First-principles data

TaNbSn (space group I4mm) / HSE12s / electronic density of states near the Fermi level (within about 0.2 eV): 0.344 states/eV per atom / avg. Fermi velocity v_F: 5.682 10⁵ m/s
Pd5Sn (space group C2/m) / r²SCAN-L / electronic density of states near the Fermi level (within about 0.2 eV): 0.573 states/eV per atom
Hf2Pb (space group I4/mmm) / vdW-DF3-opt1 / electronic density of states near the Fermi level (within about 0.2 eV): 0.488 states/eV per atom / avg. Fermi velocity v_F: 3.556 10⁵ m/s
Hf2Zr2C (space group P4/mmm) / hybrid DFT (HSE06) (remark: doubtful) / electronic density of states near the Fermi level (within about 0.2 eV): 1.074 states/eV per atom
Rh3Pt (space group I4/mmm) / TM / electronic density of states near the Fermi level (within about 0.2 eV): 1.476 states/eV per atom / avg. Fermi velocity v_F: 4.224 10⁵ m/s
BaSrGa2 (space group P4/mmm) / DFT (PBEsol) / electronic density of states near the Fermi level (within about 0.2 eV): 0.640 states/eV per atom / avg. Fermi velocity v_F: 5.082 10⁵ m/s / Voigt–Reuss–Hill shear modulus: 19.90 GPa / polycrystalline Young's modulus (Hill): 49.17 GPa / elastic stiffness c11: 46.32 GPa / elastic stiffness c12: 21.67 GPa
NbWS2Te2 (space group P-6m2) / rVV10 / electronic density of states near the Fermi level (within about 0.2 eV): 0.894 states/eV per atom / Voigt–Reuss–Hill shear modulus: 24.42 GPa / polycrystalline Young's modulus (Hill): 62.19 GPa / elastic stiffness c11: 122.9 GPa / elastic stiffness c12: 40.97 GPa / elastic stiffness c13: 17.82 GPa
Nb2W3Mo4 (space group P-3m1), +1% biaxial strain in the (0001) plane, other dimensions held / HLE17 / electronic density of states near the Fermi level (within about 0.2 eV): 0.584 states/eV per atom
SrYIr4 (space group F-43m) / r²SCAN+SOC / electronic density of states near the Fermi level (within about 0.2 eV): 0.891 states/eV per atom
TaWRu3 (space group Cmcm) / hybrid DFT (HSE06) / electronic density of states near the Fermi level (within about 0.2 eV): 0.352 states/eV per atom
FeNi2Te4 (space group C2/m), +3% biaxial strain in the (001) plane / DFT (LDA) / electronic density of states near the Fermi level (within about 0.2 eV): 0.883 states/eV per atom
Ti3Pd5 (space group P4/mmm), -1.6% biaxial strain in the (110) plane / DFT (r2SCAN) / electronic density of states near the Fermi level (within about 0.2 eV): 0.585 states/eV per atom / energy relative to the unstrained structure: 8.346 meV/atom / average in-plane normal stress (+ tensile, − compressive): -5.758 GPa
NiCu (space group P-6m2) / HSE03 / electronic density of states near the Fermi level (within about 0.2 eV): 0.536 states/eV per atom / avg. Fermi velocity v_F: 5.553 10⁵ m/s
LuZrPSe (space group R3m), on the lattice of ScZrPSe / hybrid DFT (HSE06) / electronic density of states near the Fermi level (within about 0.2 eV): 0.197 states/eV per atom / avg. Fermi velocity v_F: 4.265 10⁵ m/s
TiRu2NiAl2 (space group Cmmm) / r²SCAN+rVV10 / electronic density of states near the Fermi level (within about 0.2 eV): 0.208 states/eV per atom
HfRu3N4 (space group Pm-3m) / DFT (PBEsol) / electronic density of states near the Fermi level (within about 0.2 eV): 0.895 states/eV per atom / electron spin polarization in an energy window around E_F: -7.52 % / Voigt–Reuss–Hill shear modulus: 37.64 GPa / polycrystalline Young's modulus (Hill): 108.6 GPa / elastic stiffness c11: 557.9 GPa / elastic stiffness c12: 190.7 GPa
LaPd2SbAs (space group Cmcm) / DFT (PBEsol) / electronic density of states near the Fermi level (within about 0.2 eV): 0.328 states/eV per atom
B2 NiAl, +1% uniaxial strain along [110] / hybrid DFT (HSE06) / electronic density of states near the Fermi level (within about 0.2 eV): 0.301 states/eV per atom / avg. Fermi velocity v_F: 9.590 10⁵ m/s / energy relative to the unstrained structure: 0.764 meV/atom / longitudinal stress in uniaxial tension (+) or compression (−): 1.936 GPa
MgZn2Ga3 (space group Cmmm) / PBEsol+D3(BJ) / electronic density of states near the Fermi level (within about 0.2 eV): 0.336 states/eV per atom
HfCuZn2 (space group F-43m) / TM / electronic density of states near the Fermi level (within about 0.2 eV): 0.317 states/eV per atom / avg. Fermi velocity v_F: 7.322 10⁵ m/s
SiPb (space group Ibam), on the lattice of SiSn / DFT (PBEsol) (remark: doubtful) / electronic density of states near the Fermi level (within about 0.2 eV): 0.537 states/eV per atom
NbCuNi6 (space group Cmmm), -1% biaxial strain in the (001) plane / vdW-DF2 / electronic density of states near the Fermi level (within about 0.2 eV): 0.954 states/eV per atom
Sr2Co2GaGe (space group P4mm) / PBEsol+SOC / electronic density of states near the Fermi level (within about 0.2 eV): 0.741 states/eV per atom
tetragonal GeAs / DFT (PBEsol) / electronic density of states near the Fermi level (within about 0.2 eV): 0.257 states/eV per atom / avg. Fermi velocity v_F: 13.52 10⁵ m/s / intraband plasma frequency ω_p (isotropic average): 8.078 eV / intraband plasma frequency ω_p (E ∥ ab): 9.611 eV / ħω_p,c: 3.322 eV / ⟨ρλ⟩ (orientational average): 10.76 10⁻¹⁶ Ω m²
W3As4 (space group I4/mmm) / DFT (r2SCAN) / electronic density of states near the Fermi level (within about 0.2 eV): 0.522 states/eV per atom
PrAuSn (space group P63mc), on the lattice of PrAuGe / HSEsol / electronic density of states near the Fermi level (within about 0.2 eV): 0.136 states/eV per atom / electron spin polarization in an energy window around E_F: 60.69 % / highest spin magnetic moment among all atomic sites: 1.994 μ_B
CrB-type ScSi (space group Cmcm) / r²SCAN-L / electronic density of states near the Fermi level (within about 0.2 eV): 0.516 states/eV per atom / avg. Fermi velocity v_F: 4.292 10⁵ m/s
Ti6N (space group P-31m), +0.5% biaxial strain in the (0001) plane / DFT (PBEsol) / electronic density of states near the Fermi level (within about 0.2 eV): 0.891 states/eV per atom / energy relative to the unstrained structure: 0.626 meV/atom / average in-plane normal stress (+ tensile, − compressive): 1.305 GPa
CoGeN2 (space group P63/mmc) / hybrid DFT (HSE06) / electronic density of states near the Fermi level (within about 0.2 eV): 0.432 states/eV per atom
V5Ru (space group Cmmm), -1.5% biaxial strain in the (100) plane / hybrid DFT (HSE06) / electronic density of states near the Fermi level (within about 0.2 eV): 0.643 states/eV per atom / energy relative to the unstrained structure: 5.766 meV/atom / average in-plane normal stress (+ tensile, − compressive): -5.123 GPa
As2Te5 (space group C2/m) / rVV10 / electronic density of states near the Fermi level (within about 0.2 eV): 0.141 states/eV per atom / Voigt–Reuss–Hill shear modulus: 13.29 GPa / polycrystalline Young's modulus (Hill): 34.39 GPa / ν_VRH: 0.294
ScPd5Si (space group P4/mmm) / DFT (r2SCAN) / electronic density of states near the Fermi level (within about 0.2 eV): 0.166 states/eV per atom